First-principles data

Crystal & Space group & Functional & Result \\
\hline
Ba7Al4Bi9 & Pmmn & r2SCAN+rVV10 & occupied Bi 6p band centre relative to E$_F$ -2.06 eV \\
ordered BaMg$_2$Sn$_{0.5}$Ge$_{1.5}$ & P$\bar{4}$m2 & r2SCAN & electric field gradient V$_{zz}$ at Ba 4.08 ×10²¹ V/m²; (V$_{xx}$ − V$_{yy}$)/V$_{zz}$ at the Ba site 0.21; magnitude of C$_Q$(Ba) 23.3 MHz; max. NQR freq. (Ba) 11.7 MHz; electric field gradient V$_{zz}$ at Sn -27.3 ×10²¹ V/m²; (V$_{xx}$ − V$_{yy}$)/V$_{zz}$ at the Sn site 0.00 \\
CaAgGa$_2$Al & I$\bar{4}$m2 & r2SCAN & L* (CIELAB colour) 77; colour parameter a* 1; colour coordinate b* -4; colour coordinate C* (CIELAB) 4 \\
Rb$_2$NpF$_7$ & C2/c & HSE06 & calculated direct gap E$_g$^dir 3.32 eV \\
AgCoIO$_6$ & C2 & r2SCAN & closest Co–O contact distance 1.87 Å; closest I–O contact distance 1.88 Å; closest Ag–O contact distance 2.22 Å \\
ScZrFe & C2/m & r2SCAN & avg. spin mag. moment per Fe (own + induced) 1.37 μ_B \\
TaMoCN & Imm2 & r2SCAN & N(E$_F$) including spin-orbit coupling 0.02 per eV per atom \\
MnP-type RhSb & - & r2SCAN & L* (CIELAB colour) 76; colour parameter a* 0.00; colour coordinate b* 6; colour coordinate C* (CIELAB) 7 \\